the aqueous cleavage of the Si-O bond of Si(CH3)-O at a corner of the cage Si4O6, whose other corners bear H (a cluster model of a low-k organosilicate) by H3PO4 (extra explicit waters: 3, etchant: 1 M, mechanism: associative) was studied in ωB97M-V/SMD//B3LYP-D4 (remark: this method missed its lab check; in ωB97M-V/SMD it lies below a neighboring minimum, so is no barrier from that side), where its ΔG_TS1 referenced to the separate reactants (Si–O bond making and H transfer, T = 25 °C) equals 63.3 kJ/mol. Within r2SCAN+rVV10, calcium and tantalum co-doped AlN, rocksalt phase, at 8.33% and 4.17% of the cation sites, respectively (σ = 0, single SQS configuration, Al₄₂Ca₄Ta₂N₄₈) is found to have a cell volume per cation of 17.72 Å3. Within PBE0-D3(BJ)//ωB97X-D3(BJ), the gas-phase dissociative electron attachment e⁻ + Mo(cod)(CO)2 → Mo(CO)2⁻ + cod (cod: 1,5-cyclooctadiene) (remark: not checked against measurements) is found to have a reaction threshold energy from thermochemistry at 0 K of 1.72 eV. the elementary step cyclo[C(CH₂CH₃)(SiI)CHCHCHCH]* → C5H4Et* + SiI* on CsCl-type RuSi(110) (Ru/Si termination) was studied in RPBE//rev-vdW-DF2 (remark: not checked against measurements), where its ΔE of reaction with adsorbates at infinite separation equals 0.05 eV. The reaction SiH(NMe2)3 → Si(NMe2)3* + H* (SiH(NMe2)3 = tris(dimethylamino)silane) at a full inhibitor layer of (dimethylamino)trimethylsilane (bound by SiMe3(NMe2) → SiC5H14N* + ½ H2; 2.0 per nm²) on clean W(110) (simulation cell cross-section 1.48 nm²) was studied in rev-vdW-DF2//r2SCAN+rVV10 (remark: not checked against measurements; a product has no bond to the surface, and might desorb; other bonds change too), where its energy of the adsorbed products relative to the separated reactants equals -1.99 eV. a free-standing (10-11) film of 8 cation layers cut from hexagonal (P-3m1) La2O3 (indexed on a 3.9 × 3.9 × 6.1 Å cell, bare) was studied in r2SCAN+rVV10 (remark: not checked against measurements; the k-mesh can miss a band edge), where its average ionization potential of the two surfaces equals 2.38 eV, its EA (average of both surfaces) equals 0.83 eV and its calculated band-gap energy (counting any surface states) equals 1.54 eV. Cl substituting for Al at the metastable form of the coincidence interface of NiAl(110) with N-terminated wurtzite AlN(000-1) (substituting on the most compressed Al site, one solute atom per 0.93 nm², matched at 8:11 surface cells, rotated by 12.4°, AlN strained by 3.7% and -2.7%) was studied in r2SCAN (remark: not checked against measurements; an idealized interface, with no sites tried inside the AlN; the clean interface may be only metastable; the solute relaxes over 1 Å off that site), where its segregation energy relative to a substitutional site in bulk NiAl (negative = favorable segregation) equals -1.99 eV. MoCl5 adsorbed on a full inhibitor layer of acetic acid (bound by AcOH + OH* → C2H3O2* + H2O; 3.9 per nm²), less one molecule per cell, on OH-terminated amorphous Ta₂O₅ (4.7 OH nm⁻²) (simulation cell cross-section 1.27 nm²) was studied in optB88-vdW//r2SCAN+rVV10 (remark: not checked against measurements; one patch of a glass that a learned potential made; the slab has a lower form), where its E_ads of the molecule (negative = bound) equals -1.72 eV. Within PBE0-D3(BJ)//ωB97X-D3(BJ), the gas-phase dissociation SeO2Br2 → SeO2Br + Br (remark: not checked against measurements) is found to have a dissociation energy at 0 K of 1.49 eV. the reaction SiH3I* → SiH3* + I* on Si-terminated ZrSi2(021) (axes c < a < b) was studied in rev-vdW-DF2 (remark: not checked against measurements), where its ΔE of reaction with adsorbates at infinite separation equals -1.80 eV. the elementary step CCHOH* + * → CCHO* + H* on Ir(111) was studied in rev-vdW-DF2 (remark: not checked against measurements), where its ΔE of reaction with adsorbates at infinite separation equals 0.27 eV. Within r2SCAN-D4//ωB97X-D3(BJ), electron-impact ion-pair formation from gas-phase In(OAc)₃ yielding In(OAc)₂⁺ and OAc⁻ (remark: not checked against measurements) is found to have a reaction threshold energy from thermochemistry at 0 K of 7.89 eV. Within LAK on r2SCAN geometries, an O atom (bonded to 2 Ga and 1 Zn; 3.76 Å from the defect) at interstitial H (charge -1; as a hydroxyl; nearest metals Zn at 2.5 Å, In at 2.7 Å, In at 2.7 Å, Ga at 2.9 Å and Ga at 3.6 Å) in amorphous InGaZnO4 of low density (4.75 g/cm³) (remark: such values missed their lab check; a learned potential made the glass; it may ionize in a larger cell; metals trap two of the electrons, and in HSE06 such forms are almost never as stable as charge +1) is found to have a ¹⁷O quadrupole coupling constant (C_Q) of -4.41 MHz. The ligand transfer O* + COCl2 → O-COCl* + Cl*, which hands Cl to a top Al atom (originally bonded to 3 O) on pristine α-Al₂O₃(0001) (1.37 nm^2 surface supercell) was studied in RPBE//r2SCAN+rVV10 (remark: not checked against measurements; the barrier may be largely the molecule's release from another site), where its ΔE‡ relative to the adsorbed state equals 0.87 eV, its transition-state energy relative to the separated reactants equals 0.62 eV and its barrier height for the reverse reaction equals 2.53 eV. tetragonal (P42/nmc) ZrO2 with La on 6.25% of the cation sites, compensating vacancies on 1.56% of the O sites and uncompensated vacancies on 1.56% of the O sites (stress-free, one quasi-random Zr30La2O62 cell) was studied in r2SCAN+rVV10 (remark: not checked against measurements), where its calculated band-gap energy (counting any defect levels) equals 1.47 eV. Within HSE06-D3(BJ) on r2SCAN+rVV10 geometries, one CO2 molecule on free-standing monolayer h-BN with a ten-atom hole (two fused rings) whose 8 rim atoms each carry one H (the relaxed defect's two sides differ, and one is called the upper) (remark: r2SCAN+rVV10 missed its lab check on the few such cases measured; partly strain, at r2SCAN+rVV10's lattice constant) is found to have a permeation transition-state energy relative to the gas phase of 0.178 eV and a barrier to pass through the sheet from its physisorption well on the upper side of 0.352 eV. Within ωB97M-V/C-PCM//B3LYP-D4, the HfF₃-OSi(OH)₃ + HF₂⁻ reaction in water (Hf–O bond breaking, Hf silicate cluster model) (extra explicit waters: 3, etchant: 1 M, path: new group binds to the metal first) (remark: this method missed its lab check; the metal has fewer neighbors than in many solids, so may react far more easily than its film; the metal may hold too few waters; ωB97M-V's barriers on metals are below measured ones; forms with a further bridge, which can be much lower, were left out) is found to have a Δ‡G at 25 °C (greatest increase from the reactants or any preceding local minimum) of 47.3 kJ/mol and a log10(k_Eyring/s⁻¹) per bond at 25 °C with 1 mol/L etchant of 4.5. Within HSE06//r2SCAN+rVV10, the reaction OH(surface) + HCl(g) → Cl(surface) + H2O(g) on a-HfO₂ (initially 6.7 OH/nm²) with 5.0 OH/nm² replaced by Cl (1.20 nm^2 surface supercell) (remark: not checked against measurements; a rebuilt layer, which a real surface needn't reach; one patch of a glass that a learned potential made) is found to have a cumulative average reaction energy up to this coverage, starting from zero of -0.25 eV and a mean reaction energy between 3.3 nm⁻² and this coverage of 0.03 eV. An H atom (neighbours Ga at 1.90 Å (which has 4 O), In at 2.01 Å (6 O); nearest O at 2.42 and 2.50 Å) at interstitial H (charge -1; as H on metal; nearest metals Ga at 1.9 Å, In at 2.0 Å, Zn at 2.5 Å, In at 3.0 Å and In at 3.1 Å) in amorphous In-Ga-Zn oxide (In:Ga:Zn = 2:1:1) was studied in r2SCAN (remark: such values missed their lab check, which had only other elements; a learned potential made the glass; usually not the lowest form at this charge), where its electric quadrupole coupling constant C_Q of the ²H nucleus equals 0.031 MHz and its asymmetry parameter of the nuclear quadrupole interaction equals 0.69. Within r2SCAN, In2O3 (Ia-3) with Y on 3.12% of the In sites (9.5×10²⁰ cm⁻³) (periodic array of neutral dopants, site beside 6 O, at the undoped r2SCAN lattice, site symmetry 2, no spin-orbit coupling) (remark: not checked against measurements; another form is close in energy, and other methods may prefer it) is found to have a number of free carriers per dopant atom in the host bands of 0.00. Within one-shot HSE06 on r2SCAN+rVV10 orbitals and geometries, a vacuum-separated ZrO₂ (1̄11) slab containing 5 cation layers and constructed from the monoclinic structure (space group P21/c) (lattice relaxed parallel to the surface, original as-cut areas, both faces bare) (remark: not checked against measurements; the k-mesh can miss a band edge) is found to have an electron affinity from the bulk CBM, averaged over both surfaces of 2.58 eV. gaseous SiEt2 (name: diethylsilicon) was studied in ωB97M-V without VV10//ωB97X-D3(BJ) (remark: not checked against measurements), where its average static electronic dipole polarizability equals 13.0 Å3. The intrinsic stacking fault on (111) in InSb (F-43m) (under 2% tensile biaxial strain in the plane, repeated every 52 Å) was studied in r2SCAN (remark: not checked against measurements), where its calculated narrowing of the energy gap Eg equals 0.162 eV, its valence band maximum relative to that of the perfect crystal equals 0.151 eV and its CBM shift relative to the perfect crystal equals -0.011 eV. Within r2SCAN+rVV10, Hf₀.₅Zr₀.₅O₂:Ba (3.12 cat%) in the monoclinic P21/c phase with compensating V_O on 1.56% of sites (epitaxially strained to the (001) plane of the polar phase at +3% biaxial strain, in its own lowest-energy orientation, single Zr₁₆Hf₁₅BaO₆₃ SQS) is found to have an average Born effective charge of Ba of 2.88 e, an average Born effective charge of Hf of 5.17 e, an average Born effective charge of Zr of 5.22 e and an average Born effective charge of O of -2.60 e.